According to HISS, SbBSe (R-3m) has a computed VBM–CBM gap of 0.0 eV.

According to HSE06, ilmenite-type magnesium metagermanate (R-3) (-1% [1-100] uniaxial strain) (remark: doubtful) has a hole effective mass (harmonic mean over directions) of 1.471 m0.

At the r2SCAN level, Ge4SSe2Te (P2/m) (at 1.5 GPa) shows a V/N of 22 Å³/atom.

According to r2SCAN, NbRuGe (P-6m2) has an electronic DOS in a window of about ±0.2 eV centered on the Fermi energy of 0.472 states/eV per atom, an avg. Fermi velocity vF of 5.952 10⁵ m/s, a shear modulus (VRH average) of 90.46 GPa, an E_Hill of 239.0 GPa, an elastic tensor component C11 of 400.4 GPa and an elastic tensor component C12 of 224.2 GPa.

At the PBEsol level, LiCaBN2 (I-4m2) shows a bulk modulus B0 of 64 GPa.

At the HSE06 level, Ba2GaFe3O8 (P3) (remark: not the ground state) shows a V/N of 16 Å³/atom.

According to HSE06, Mn2Ni4PtPd (Pmmm) (+2.25% isotropic strain within the (001) plane) has a computed VBM–CBM gap of 0.0 eV.

At the PBEsol level, lithium tin trichloride (P1) shows a V/N of 27 Å³/atom.

According to HSE06, In7Te (Fm-3m) (+0.8% [111] uniaxial strain) (remark: doubtful) has an electronic DOS in a window of about ±0.2 eV centered on the Fermi energy of 0.393 states/eV per atom.

According to rev-vdW-DF2, Pd2Cu2Sn (C2/m) (+3% isotropic strain within the (001) plane) has an electronic DOS in a window of about ±0.2 eV centered on the Fermi energy of 0.399 states/eV per atom.

According to r2SCAN+D3(BJ), Sc2BiSbSe6 (Cm) (+3% shear strain between [001] and [010]) has a computed VBM–CBM gap of 1.2 eV.

According to MACE-MPA-0 (machine-learned potential), Ca5Ir3S12 (P-62m) (-0.8% [1-100] uniaxial strain) has a strain-induced change in total energy of 0.188 meV atom⁻¹ and a uniaxial tensile stress (negative in compression) of -0.377 GPa.

According to PBEsol, CeRu2As2 (I4/mmm) (+1% isotropic strain within the (001) plane) has a V/N of 18 Å³/atom.

According to r2SCAN, Cr2Co (Fd-3m) (remark: doubtful: a missing or small moment may come from starting with too little spin, or none) has an electronic DOS in a window of about ±0.2 eV centered on the Fermi energy of 0.914 states/eV per atom.

According to PBEsol, LaLuAl2O6 (R32) has a computed direct gap Eg,dir of 4.880 eV.

According to HSE06, ordered Mg0.75Cd0.25IrRhAl (P-43m) (remark: doubtful) has an electronic DOS in a window of about ±0.4 eV centered on the Fermi energy of 0.196 states/eV per atom.

At the HSE06 level, silver tetracyanoborate (P-43m) (-0.8% [001] uniaxial strain) (remark: doubtful) shows a hole effective mass (harmonic mean over directions) of 5.019 m0.

At the r2SCAN level, MoCo3 (I4/mmm) shows a mass density of 9.861 g/cc, an avg. NN distance rNN of 2.526 Å, an a-axis lattice constant of 3.599 Å, a c-axis lattice parameter of 7.093 Å and an average Co-site bond length (12 nearest neighbors) of 2.532 Å.

According to rMS-RPBEl, RbMnBi (P4/nmm) (remark: not the ground state) has a V/N of 37 Å³/atom.

According to r2SCAN, Be4ZnSe5 (I-4m2) has a computed direct gap Eg,dir of 3.087 eV.

According to r2SCAN, MgLa2CrO6 (R-3) (-1.6% isotropic strain within the (0001) plane) has a strain component in the direction normal to (0001) of 1.135 %.

At the rev-vdW-DF2 level, TiMoZrS3Se3 (R3) shows a total magnetic moment per atom of 0.1 Bohr magnetons per atom.

At the r2SCAN level, PuRu2Si2 (Fmmm) (+1.2% biaxial strain in the (001) plane) (remark: not the ground state) shows a V/N of 17 Å³/atom.

At the GLLB-SC level, ordered Ge0.875Si0.125 (P-4m2) (-0.8% isotropic strain within the (001) plane) shows a computed direct gap Eg,dir of 0.697 eV.